Computed values

HfZr6N7 [I4/mmm], C substituting for N (site 1 of 4), 14.3% C | SCAN | mean density of states in a window of roughly ±0.4 eV centred on E_F 0.294 states/eV per atom